Simulation summary

GaInSe2 [Pmn2_1] / r2SCAN+rVV10 / frequency of the softest optical mode at the Brillouin-zone center: 43 1/cm / highest zone-centre phonon wavenumber with the longitudinal-optical (LO) correction: 271 1/cm
ZnPdRh2Li2 [P-6m2] / DFT-r2SCAN / frequency of the softest optical mode at the Brillouin-zone center: 38 1/cm / frequency of the highest optical mode at q = 0 neglecting LO–TO splitting: 429 1/cm
Ga2BeTe4 [I-4] / r2SCAN+rVV10 / frequency of the softest optical mode at the Brillouin-zone center: 68 1/cm / highest zone-centre phonon wavenumber with the longitudinal-optical (LO) correction: 462 1/cm
NaSnCl3 (sodium tin trichloride) [R3c] / r2SCAN+rVV10 / frequency of the softest optical mode at the Brillouin-zone center: 48 1/cm / highest zone-centre phonon wavenumber with the longitudinal-optical (LO) correction: 260 1/cm / average frequency of the IR-active modes: 102 1/cm
Sc2Te3 (scandium(III) telluride) [Immm] / r2SCAN+rVV10 / frequency of the softest optical mode at the Brillouin-zone center: 56 1/cm / highest zone-centre phonon wavenumber with the longitudinal-optical (LO) correction: 256 1/cm
Na3Li(SO4)2 [P-3m1] / r2SCAN+rVV10 / frequency of the softest optical mode at the Brillouin-zone center: -71 1/cm / highest zone-centre phonon wavenumber with the longitudinal-optical (LO) correction: 1306 1/cm
SnCdGeS4 [I-4] / r2SCAN+rVV10 / frequency of the softest optical mode at the Brillouin-zone center: -88 1/cm / highest zone-centre phonon wavenumber with the longitudinal-optical (LO) correction: 414 1/cm
Cs2LiYCl6 (CLYC) [P-3m1] / r2SCAN+rVV10 / frequency of the softest optical mode at the Brillouin-zone center: 39 1/cm / highest zone-centre phonon wavenumber with the longitudinal-optical (LO) correction: 393 1/cm / average frequency of the IR-active modes: 67 1/cm
BaMgS2 [Cmc21] / r2SCAN+rVV10 / frequency of the softest optical mode at the Brillouin-zone center: 54 1/cm / highest zone-centre phonon wavenumber with the longitudinal-optical (LO) correction: 444 1/cm / average frequency of the IR-active modes: 73 1/cm
Tl4ICl3 [Im-3m] / r2SCAN+rVV10 / frequency of the softest optical mode at the Brillouin-zone center: -22 1/cm / highest zone-centre phonon wavenumber with the longitudinal-optical (LO) correction: 140 1/cm
Sn4ZrPb2F16 [C2/c] / r2SCAN+rVV10 / frequency of the softest optical mode at the Brillouin-zone center: 22 1/cm / highest zone-centre phonon wavenumber with the longitudinal-optical (LO) correction: 590 1/cm / smallest principal static dielectric constant: 11.97
Sn2ThTl2Te5 [C2/m] / r2SCAN+rVV10 / frequency of the softest optical mode at the Brillouin-zone center: 26 1/cm / phonon ω_max: 150 1/cm